When H$_{2}$O* + F* -> HF* + OH* on Ir (111) is calculated with rev-vdW-DF2 (remark: the saddle is only one stage's, and another may be higher; DFT didn't follow the whole path), the O-H distance in the transition state (breaking bond) is 2.44 Å, the H-F distance in the transition state (forming bond) is 0.94 Å, the magnitude of the transition state's imaginary frequency (rigid slab) is 217 cm-1, the net Bader charge on the adsorbate in the transition state is -0.44 e and the zero-point correction to the forward barrier is -0.07 eV.
When the decomposition of surface-bound MoO(OH)Cl$_{2}$ to surface-bound MoO$_{2}$Cl$_{2}$ and hydrogen adatom on Mo(321) is calculated with rev-vdW-DF2, the O-H distance in the transition state (breaking bond) is 1.29 Å, the magnitude of the transition state's imaginary frequency (rigid slab) is 1393 cm-1, the net Bader charge on the adsorbate in the transition state is -2.16 e and the zero-point correction to the forward barrier is -0.18 eV.
When H$_{2}$O* → OH* + H* on Ru(10$\bar{1}$5) precovered with 13.3 O/nm² (A = 1.35 nm²) is calculated with rev-vdW-DF2 (remark: the barrier may be too high, as the path starts above the reactants' lowest state; the layer rearranges into a higher form than its reference, and a lower one may exist; the search may have missed a lower arrangement of the layer), the O-H distance in the transition state (breaking bond) is 1.63 Å, the magnitude of the transition state's imaginary frequency (rigid slab) is 911 cm-1, the net Bader charge on the adsorbate in the transition state is -0.34 e and the zero-point correction to the forward barrier is -0.23 eV.
We ran rev-vdW-DF2 on CHOH* → HCO* + H* on the Si-terminated Mo$_{3}$Si(110) surface and found that its O-H distance in the transition state (breaking bond) is 1.38 Å, its magnitude of the transition state's imaginary frequency (rigid slab) is 1230 cm-1, its net Bader charge on the adsorbate in the transition state is -1.34 e and its zero-point correction to the forward barrier is -0.20 eV.
When RuO(OH)* → RuO$_{2}$* + H* on the Al-terminated RuAl(100) surface is calculated with rev-vdW-DF2, the O-H distance in the transition state (breaking bond) is 1.35 Å, the magnitude of the transition state's imaginary frequency (rigid slab) is 1429 cm-1, the net Bader charge on the adsorbate in the transition state is -2.51 e and the zero-point correction to the forward barrier is -0.17 eV.
We ran rev-vdW-DF2 on the decomposition of surface-bound CH$_{3}$CH(CH$_{3}$)OH to surface-bound CH$_{3}$CH(CH$_{3}$)O and hydrogen adatom on W(110) and found that its O-H distance in the transition state (breaking bond) is 1.20 Å, its magnitude of the transition state's imaginary frequency (rigid slab) is 1235 cm-1, its net Bader charge on the adsorbate in the transition state is -0.34 e and its zero-point correction to the forward barrier is -0.17 eV.